Simulation summary

HSE06@PBE predicts that a two-dimensional crystal of Ga3Se2S (Cm) (1L) has an ionization energy of 6.43 eV.

LDA (VWN) predicts that MoW(001) surface (Imma) (film thickness 4.4 Å) has a D(E) averaged from about 0.2 eV below to about 0.2 eV above EF of 0.863 states/eV per atom.

LDA predicts that cobalt(111) surface (Fm-3m) (film thickness 16.2 Å) has a D(E) averaged from about 0.2 eV below to about 0.2 eV above EF of 1.097 states/eV per atom, a DOS spin polarization near EF of -70.16 % and a largest on-site spin moment of 1.718 μ_B.

GGA-PBE predicts that Ga4PAs2Sb(010) surface (Cm) (film thickness 4.1 Å) has a surface energy σ of 0.41 J/m².

GGA-PBEsol gives Y4S5O (P21212) a Voigt–Reuss–Hill shear modulus of 20.72 GPa, a modulus of elasticity (Hill average) of 56.88 GPa, a highest zone-center phonon frequency of the computed cell of 408.3 cm⁻¹ and a formation energy referenced to the Pbcn phases of Y2O3 and Y2S3 of 38.56 meV/atom.

GGA-PBEsol predicts that iron at the aluminum position (site 4 of 4) in Al4P3Sb (R3m) (1-in-16 replacement) has a D(E) averaged from about 0.4 eV below to about 0.4 eV above EF of 0.165 states/eV per atom, a DOS spin polarization near EF of -37.72 %, a M_tot per cell of 4.1 μ_B and a largest on-site spin moment of 2.902 μ_B.

rSCAN gives CdBaAsF(100) surface (P4/nmm) (film thickness 6.6 Å) an ionization energy of 3.68 eV.

LDA predicts that O3-type sodium chromite (remark: not the ground state) has a largest on-site spin moment of 3.040 μ_B.

r2SCAN+rVV10 gives the (010) surface of Ni2GeSi (Pmc21) (16.9 Å film) a surface energy σ of 2.45 J/m².

r²SCAN predicts that KH2N(100) surface (P42/ncm) (film thickness 7.4 Å) has a CBM depth below vacuum of 0.89 eV.

r²SCAN gives the (11-20) surface of CsAsF6 (R-3) (3.7 Å film) a mean nearest-neighbor separation of 1.911 angstrom, a geometric slab thickness excluding atomic radii of 2.722 angstrom and a shortest interatomic distance of 1.740 angstrom.

GGA-PBEsol gives NaSb(001) surface (P21/c) (film thickness 5.6 Å) (remark: doubtful: it includes the strain energy of another functional's geometry) a surface energy σ of 0.26 J/m².

GGA-PBEsol predicts that a neutral Si-on-Zr antisite (site 3 of 3) in ZrSiC2 (P3m1) (36-atom cell, from the pure elements) has a defect formation energy of 0.02 eV.

r²SCAN gives bismuth at the tellurium position in Hg2Mg2Se3Te (P3m1) (1-in-4 replacement) (remark: doubtful: the moment doesn't fit the electron count, so bands are partly filled on this k-mesh) a M_tot per cell of 0.733 μ_B and a largest on-site spin moment of 0.170 μ_B.

r2SCAN+D3(BJ) predicts that a two-dimensional crystal of MoWS3Te (Pm) (1L) has a formation energy per atom of -0.70 eV per atom.

GGA-PBE gives a (11-20)-oriented film of AgAu (around 9 Å thick, {110} surface in the parent cubic setting) an electron work function of 4.57 eV.

GGA-PBEsol gives lanthanum yttrium oxide (P3m1) a calculated largest spacing between adjacent energy levels near the Fermi level of 3.432 eV and a calculated energy of the lowest unoccupied state relative to the highest occupied state of 3.432 eV.

revTPSS predicts that Al4P2AsSb (Pm) has a formation energy per atom of -0.37 eV per atom.

revPBE predicts that a (110)-oriented film of scandium nitride (ca. 10 Å thick, outermost scandium exchanged for zirconium) has a D(E) averaged from about 0.2 eV below to about 0.2 eV above EF of 0.378 states/eV per atom.

GGA-PBE predicts that Mn substituting for Si (next to 4 Ge) in Ge2Si (C2/m) (25% Mn) has a M_tot per cell of 3.002 μ_B and a largest on-site spin moment of 3.127 μ_B.

rev-vdW-DF2 predicts that α-gallium oxide(0001) surface (film thickness 11.2 Å) (remark: doubtful: it includes the strain energy of another functional's geometry) has a surface energy σ of 1.30 J/m².

r2SCAN+D3(BJ) predicts that a two-dimensional crystal of TiHfSe2Te2 (Pm) (2-layer slab) has a D(E) averaged from about 0.2 eV below to about 0.2 eV above EF of 0.280 states/eV per atom.

GGA-PBE gives a two-dimensional crystal of BiYO2Cl2 (remark: doubtful: it includes the strain energy of another functional's geometry) a mixing enthalpy ΔH_mix with respect to BiOCl and YOCl in the same 2D structure of 14.54 meV/atom.

GGA-PBE predicts that Zr2HfN3 (P-3m1) has a lowest q = 0 optical phonon frequency ν_opt (minus sign if imaginary) of 118.4 cm⁻¹.